crystal  system  functional  remark  net number of Mo atoms deposited per unit area per cycle at 200 °C [atoms/nm²]
thermal ALD of Mo on Mo(110) from Mo(C6H6)2, then O2, then CH3OH  doses: 10 Pa for 2 s then 100 Pa for 10 s then 100 Pa for 10 s, with 5 s purges  a mean-field microkinetic model on RPBE//rev-vdW-DF2 (worse than guessing on published processes)  this model missed its lab check; the model has no sink for the precursor's carbon, so any that stays limits growth; saturation is unsure, as dense layers rebuild the surface; unlimited, CVD-like growth from an endless supply of gas, with solid Mo2C favoured  33